Calculated properties

Formula; System; Theory; Remark; Gibbs energy of the second intermediate relative to the separated reactants (with the bond whole and a new group other than water on the metal, 25 °C) [kJ/mol]; Gibbs energy of the third transition state relative to the separated reactants (H transfer, 25 °C) [kJ/mol]
reaction of H₂O₂ with VO(OH)₂–OVO(OH)₂ (model compound for V₂O₅) in water that cleaves the V–O linkage but not the reagent's O–O bond; 3 further explicit waters, etchant at 1 mol/L, a path on which the metal first binds the new group; r2SCAN-D4/SMD//B3LYP-D4; "this method missed its lab check; includes the metal's uptake of water; the metal may hold too few waters; forms with a further bridge, which can be much lower, were left out"; -8.1; 6.9